Calculated properties

At the GGA-PBEsol level, ordered InP<sub>0.2</sub>As<sub>0.8</sub> [R3m] (+1.12% shear deformation between [11-20] and [1-100]) shows a mean nearest-neighbor separation of 2.605 angstrom, a shortest As–neighbor distance in the first coordination shell of 2.623 angstrom and a first-shell As bond distance (max.) of 2.637 angstrom.
According to GGA-PBEsol, a sheet of CrAsSe4 (-3% biaxial strain in its plane) has a mean nearest-neighbor separation of 2.446 angstrom, a thickness excluding van der Waals radii of 3.042 angstrom, a shortest Cr–neighbor distance in the first coordination shell of 2.424 angstrom and a first-shell Cr bond distance (max.) of 2.440 angstrom.
At the GGA-PBE level, CdCuS2 [R3m] (on the lattice of CdMnS2) shows a mean nearest-neighbor separation of 2.431 angstrom and a ⟨d<sub>NN</sub>⟩ (Cu site, 4-fold coordination) of 2.421 angstrom.
At the GGA-PBE level, ordered Cd<sub>0.5</sub>Zn<sub>0.5</sub>S<sub>0.5</sub>Se<sub>0.5</sub> [P3m1] (+1.12% shear deformation between [0001] and [11-20]) shows a mean nearest-neighbor separation of 2.486 angstrom, a shortest Se–neighbor distance in the first coordination shell of 2.477 angstrom and a first-shell Se bond distance (max.) of 2.620 angstrom.
According to GGA-PBEsol, Ga<sub>7</sub>P<sub>3</sub>Sb<sub>4</sub> [R3m] (+2% strain along the [0001] axis, no transverse cell relaxation) has a mean nearest-neighbor separation of 2.486 angstrom, a shortest Sb–neighbor distance in the first coordination shell of 2.589 angstrom and a first-shell Sb bond distance (max.) of 2.695 angstrom.
At the GGA-PBE level, a sheet of NaGaSSe (on the lattice of InGaSSe) shows a mean nearest-neighbor separation of 2.648 angstrom, a thickness excluding van der Waals radii of 5.936 angstrom and a ⟨d<sub>NN</sub>⟩ (Na site, 4-fold coordination) of 2.919 angstrom.
At the GGA-PBEsol level, Fe<sub>2</sub>PtPd [Pmmm] (lattice fixed to that of Fe<sub>2</sub>PtNi) shows a mean nearest-neighbor separation of 2.574 angstrom and a ⟨d<sub>NN</sub>⟩ (Pd site, 12-fold coordination) of 2.581 angstrom.
According to GGA-PBEsol, a nanosheet of W<sub>3</sub>S<sub>5</sub>Te (biaxial in-plane strain ε = +1.5%) has a mean nearest-neighbor separation of 2.438 angstrom, a thickness excluding van der Waals radii of 3.516 angstrom, a shortest W–neighbor distance in the first coordination shell of 2.396 angstrom and a first-shell W bond distance (max.) of 2.713 angstrom.
According to GGA-PBEsol, a nanosheet of MoTiS<sub>2</sub>Te<sub>2</sub> has a mean nearest-neighbor separation of 2.486 angstrom, a thickness excluding van der Waals radii of 3.402 angstrom, a unit-cell parameter a of 3.311 angstrom, a b-axis lattice constant of 5.971 angstrom and a ⟨d<sub>NN</sub>⟩ (Ti site, 3-fold coordination) of 2.372 angstrom.
According to PBE+D3(BJ), WMo2ReSe8 [P-6m2, #187] (+2% (0001) biaxial strain, out-of-plane dimension fixed) has a mean nearest-neighbor separation of 2.536 angstrom, a shortest W–neighbor distance in the first coordination shell of 2.546 angstrom and a first-shell W bond distance (max.) of 2.546 angstrom.
According to GGA-PBE, MnCoNi<sub>6</sub> [P4/mmm] (+4.5% shear deformation between [100] and [001]) has a mean nearest-neighbor separation of 2.443 angstrom, a shortest Ni–neighbor distance in the first coordination shell of 2.430 angstrom and a first-shell Ni bond distance (max.) of 2.608 angstrom.
According to GGA-PBEsol, a nanosheet of indium(II) sulfide (InS) (in-plane uniaxial ε = +3.2%, ⊥ shortest lattice translation) has a mean nearest-neighbor separation of 2.523 angstrom, a thickness excluding van der Waals radii of 5.106 angstrom, a shortest S–neighbor distance in the first coordination shell of 2.523 angstrom, a first-shell S bond distance (max.) of 2.540 angstrom and a resulting in-plane strain in the transverse direction of -0.841 %.